{"formula": "InTe5Tl", "sg": "No. 82", "xc": "PBEsol", "longitudinal wave velocity of the polycrystalline aggregate [km s⁻¹]": 2.390, "aggregate shear-wave velocity V_S [km s⁻¹]": 1.445, "θ_D from elastic constants [K]": 148.0}
{"formula": "ordered In0.5Al0.5P0.5Sb0.125As0.375", "sg": "No. 8", "xc": "SevenNet-l3i5 (machine-learned potential)", "longitudinal wave velocity of the polycrystalline aggregate [km s⁻¹]": 4.831, "aggregate shear-wave velocity V_S [km s⁻¹]": 2.689, "θ_D from elastic constants [K]": 302.1}
{"formula": "zinc-blende Si0.5Ge0.5", "sg": "No. 216", "xc": "PBE", "longitudinal wave velocity of the polycrystalline aggregate [km s⁻¹]": 6.245, "aggregate shear-wave velocity V_S [km s⁻¹]": 3.834, "θ_D from elastic constants [K]": 450.0}
{"formula": "Ge5Si6Sn", "sg": "No. 157", "xc": "GFN1-xTB (tight binding)", "longitudinal wave velocity of the polycrystalline aggregate [km s⁻¹]": 5.745, "aggregate shear-wave velocity V_S [km s⁻¹]": 3.101, "θ_D from elastic constants [K]": 359.0}
{"formula": "ordered CuBr0.25Cl0.75", "sg": "No. 215", "xc": "LDA", "longitudinal wave velocity of the polycrystalline aggregate [km s⁻¹]": 4.101, "aggregate shear-wave velocity V_S [km s⁻¹]": 1.409, "θ_D from elastic constants [K]": 179.4}
{"formula": "rock-salt HNa", "xc": "PET-OMAD-S (machine-learned potential)", "longitudinal wave velocity of the polycrystalline aggregate [km s⁻¹]": 5.680, "aggregate shear-wave velocity V_S [km s⁻¹]": 3.551, "θ_D from elastic constants [K]": 485.8}
{"formula": "Al5In3P4As2Sb2", "sg": "Cm", "xc": "PET-OMAD-S (machine-learned potential)", "longitudinal wave velocity of the polycrystalline aggregate [km s⁻¹]": 4.981, "aggregate shear-wave velocity V_S [km s⁻¹]": 2.701, "θ_D from elastic constants [K]": 307.4}
{"formula": "ordered K2AgAs0.5P0.5", "sg": "No. 38", "xc": "PBE", "longitudinal wave velocity of the polycrystalline aggregate [km s⁻¹]": 3.251, "aggregate shear-wave velocity V_S [km s⁻¹]": 1.780, "θ_D from elastic constants [K]": 190.1}
{"formula": "C4SiW3", "sg": "No. 215", "xc": "PBEsol", "longitudinal wave velocity of the polycrystalline aggregate [km s⁻¹]": 5.735, "aggregate shear-wave velocity V_S [km s⁻¹]": 2.573, "θ_D from elastic constants [K]": 375.9}
{"formula": "Al3InGa2P2Sb4", "sg": "C2", "xc": "PBEsol", "longitudinal wave velocity of the polycrystalline aggregate [km s⁻¹]": 4.712, "aggregate shear-wave velocity V_S [km s⁻¹]": 2.637, "θ_D from elastic constants [K]": 292.9}
{"formula": "InN", "sg": "F-43m", "lab value": "InN (P63mc): Debye temperature = 660 K (calorimetric, fit over narrow temperature range, heat capacity Debye fit)", "xc": "PET-MAD-S 1.6 (machine-learned potential)", "longitudinal wave velocity of the polycrystalline aggregate [km s⁻¹]": 5.521, "aggregate shear-wave velocity V_S [km s⁻¹]": 2.779, "θ_D from elastic constants [K]": 371.4}
{"formula": "ordered In0.25Al0.625Ga0.125As", "sg": "No. 44", "xc": "PET-OMat-S (machine-learned potential)", "longitudinal wave velocity of the polycrystalline aggregate [km s⁻¹]": 4.988, "aggregate shear-wave velocity V_S [km s⁻¹]": 2.837, "θ_D from elastic constants [K]": 321.1}
{"formula": "Ge", "lab value": "longitudinal speed of sound = 5.18 km/s (293 K), transverse speed of sound = 3.2 km/s (cubic), Debye temperature = 370 K (diamond structure, approximate value)", "xc": "PBE", "remark": "doubtful", "longitudinal wave velocity of the polycrystalline aggregate [km s⁻¹]": 4.716, "aggregate shear-wave velocity V_S [km s⁻¹]": 2.789, "θ_D from elastic constants [K]": 318.1}
{"formula": "Si6C3Sn2Ge", "sg": "Cm", "xc": "PBE", "longitudinal wave velocity of the polycrystalline aggregate [km s⁻¹]": 6.867, "aggregate shear-wave velocity V_S [km s⁻¹]": 4.136, "θ_D from elastic constants [K]": 523.5}
{"formula": "ordered ZnTe0.25Se0.75", "sg": "No. 215", "xc": "PBEsol", "longitudinal wave velocity of the polycrystalline aggregate [km s⁻¹]": 4.223, "aggregate shear-wave velocity V_S [km s⁻¹]": 2.243, "θ_D from elastic constants [K]": 259.6}
{"formula": "Al4As3BSb2", "sg": "No. 44", "xc": "SevenNet-0 (machine-learned potential)", "longitudinal wave velocity of the polycrystalline aggregate [km s⁻¹]": 5.115, "aggregate shear-wave velocity V_S [km s⁻¹]": 2.616, "θ_D from elastic constants [K]": 305.3}